| Formula | Case | Theory | Remark | Result |
|---|---|---|---|---|
| amorphous GaZnO_x (Ga/Zn = 1/5) | Zn atom (bonded to 4 O at 1.95 to 2.00 Å), sample 6, generated by quenching, no defect introduced | r2SCAN | such values missed their lab check; a learned potential made the glass | ⁶⁷Zn quadrupolar coupling constant C_Q 16.2 MHz; EFG tensor asymmetry 0.24 |
| amorphous InZnO_x (In/Zn = 1/5) | Zn atom (bonded to 4 O; to 3 O without the defect; 3.71 Å from the defect) at interstitial H (charge -1; as H on metal; nearest metals Zn at 1.7 Å, Zn at 1.7 Å, Zn at 1.7 Å, Zn at 3.3 Å and Zn at 3.4 Å) | HSE06 on r²SCAN geometries | such values missed their lab check; a learned potential made the glass; usually not the lowest form at this charge | ⁶⁷Zn quadrupolar coupling constant C_Q 26.4 MHz |
| amorphous InZnO_x (In/Zn = 1/2) | Zn atom (bonded to 4 O; 2.02 Å from the defect) at an O vacancy (charge +2; the missing O was bonded to 4 Zn; nearest metals Zn at 2.0 Å, Zn at 2.4 Å, Zn at 2.8 Å, Zn at 2.8 Å and Zn at 3.1 Å) | LAK on r²SCAN geometries | such values missed their lab check; a learned potential made the glass; includes a lasting rearrangement of the glass | ⁶⁷Zn quadrupolar coupling constant C_Q 29.8 MHz |
| amorphous Ga-Zn oxide (Ga:Zn = 1:1) | Zn atom (bonded to 4 O; 3.68 Å from the defect) at an O vacancy (charge 0; the missing O was bonded to 3 Ga; nearest metals Ga at 1.6 Å, Ga at 1.7 Å, Ga at 2.4 Å, Zn at 3.0 Å and Zn at 3.4 Å) | LAK on r²SCAN geometries | such values missed their lab check; a learned potential made the glass; the sign means little, as η is near 1 | ⁶⁷Zn quadrupolar coupling constant C_Q 29.1 MHz |
| amorphous multicomponent oxide with In, Ga and Zn cations in a mole ratio of 1:3:6 | Zn atom (bonded to 4 O; 3.81 Å from the defect) at an O vacancy (charge +2; the missing O was bonded to 1 Ga and 3 Zn; nearest metals Zn at 2.3 Å, Zn at 2.5 Å, Zn at 2.6 Å, Ga at 2.8 Å and Zn at 3.2 Å) | LAK on r²SCAN geometries | such values missed their lab check; a learned potential made the glass; includes a lasting rearrangement of the glass | ⁶⁷Zn quadrupolar coupling constant C_Q -24.0 MHz |
| amorphous In-Zn oxide (In:Zn = 1:3) | Zn atom (bonded to 4 O; 2.36 Å from the defect) at interstitial H (charge -1; as a hydroxyl; nearest metals Zn at 2.2 Å, Zn at 2.4 Å, Zn at 2.5 Å, Zn at 2.5 Å and Zn at 2.6 Å) | r2SCAN | such values missed their lab check; a learned potential made the glass; it may ionize in a larger cell; metals trap two of the electrons, and in HSE06 such forms are almost never as stable as charge +1 | ⁶⁷Zn quadrupolar coupling constant C_Q 19.2 MHz; EFG tensor asymmetry 0.56 |
| amorphous InZnO_x (In/Zn = 2/1) | Zn atom (bonded to 4 O; 2.66 Å from the defect) at interstitial H (charge +1; as a hydroxyl; nearest metals Zn at 2.5 Å, In at 2.6 Å, In at 2.6 Å, Zn at 2.7 Å and In at 2.8 Å) | HSE06 on r²SCAN geometries | such values missed their lab check; a learned potential made the glass | ⁶⁷Zn quadrupolar coupling constant C_Q 21.4 MHz |
| amorphous GaZnO_x (Ga/Zn = 5/1) | Zn atom (bonded to 5 O; to 4 O without the defect; 2.50 Å from the defect) at interstitial H (charge -1; as a hydroxyl; nearest metals Ga at 2.2 Å, Zn at 2.5 Å, Ga at 2.5 Å, Ga at 2.7 Å and Ga at 3.1 Å) | LAK on r²SCAN geometries | such values missed their lab check; a learned potential made the glass; metals trap two of the electrons; includes a lasting rearrangement of the glass | ⁶⁷Zn quadrupolar coupling constant C_Q 22.5 MHz |
| amorphous In-Ga-Zn oxide (In:Ga:Zn = 1:1:2) | Zn atom (bonded to 4 O; 2.95 Å from the defect) at an O vacancy with one H 2.4 Å away (charge -1; as H on metal; the missing O was bonded to 1 In, 1 Ga and 2 Zn; the metals nearest to the vacant site are Zn at 1.5 Å, Zn at 1.6 Å, In at 2.0 Å, Ga at 3.0 Å and Ga at 3.6 Å) | LAK on r²SCAN geometries | such values missed their lab check; a learned potential made the glass; it may ionize in a larger cell; metals trap two of the electrons, and in HSE06 such forms are almost never as stable as charge +1; includes a lasting rearrangement of the glass | ⁶⁷Zn quadrupolar coupling constant C_Q 22.8 MHz |
| amorphous Ga-Zn oxide (Ga:Zn = 1:2) | Zn atom (neighbours O at 1.92, 1.96 and 2.00 Å; H at 1.65 Å; nearest metal Zn at 2.62 Å; 1.65 Å from the defect) at an O vacancy holding one H (charge +1; as H on metal; the missing O was bonded to 1 Ga and 3 Zn; nearest metals Zn at 1.8 Å, Zn at 1.9 Å, Zn at 2.8 Å, Ga at 3.0 Å and Zn at 3.2 Å) | HSE06 on r²SCAN geometries | such values missed their lab check; a learned potential made the glass; includes a lasting rearrangement of the glass | ⁶⁷Zn quadrupolar coupling constant C_Q 13.6 MHz; EFG tensor asymmetry 0.26 |
| amorphous multicomponent oxide with In, Ga and Zn cations in a mole ratio of 5:1:6 | Zn atom (bonded to 4 O at 1.92 to 2.15 Å), sample 7, generated by quenching, no defect introduced | r2SCAN | such values missed their lab check; a learned potential made the glass | ⁶⁷Zn quadrupolar coupling constant C_Q -23.1 MHz; EFG tensor asymmetry 0.74 |
| amorphous GaZnO_x (Ga/Zn = 2/1) | Zn atom (bonded to 4 O at 1.91 to 2.01 Å), sample 6, generated by quenching, no defect introduced | HSE06 on r²SCAN geometries | such values missed their lab check; a learned potential made the glass | ⁶⁷Zn quadrupolar coupling constant C_Q -13.4 MHz |